DFT results

## SnSi3C4 (P-43m)
GFN1-xTB (tight binding) results
calculated band gap: 2.10 eV

## Cd4SSeTe2 (P-42m, #111)
GLLB-SC results
hole mass (harmonic mean over directions): 0.230 m_e

## Hf-V-Mn-Os compound HfVMnOs (F-43m, #216)
SevenNet-0 (machine-learned potential) results
lowest optical phonon at the zone centre (negative if imaginary): 101.5 cm⁻¹

## BAlN2 (P-4m2, #115), under biaxial strain of -1.5% in the (001) plane
PET-OMAD-S (machine-learned potential) results
volume: 7.9 Å³ per atom

## Na4RuIrO6 (C2)
MACE-MPA-0 (machine-learned potential) results
volume: 11.8 Å³ per atom

## rutile GeO2
DFT-PBE results
density: 5.937 g/cm³
mean distance to the nearest neighbour: 1.901 Å
lattice constant a: 4.486 Å
lattice constant c: 2.908 Å
shortest distance from Ge to another atom: 1.901 Å
observed: density 6.239 g/cm³ (tetragonal, 298 K), a = 4.403, c = 2.866 Å (rutile)

## Ni3TeO6 (R3, #146), under biaxial strain of -2% in the (0001) plane
DFT-PBEsol results
magnetic moment: 0.20 μB per atom

## SrCr9P5 (P63/mmc)
DFT-PBE results
formation energy: -0.41 eV per atom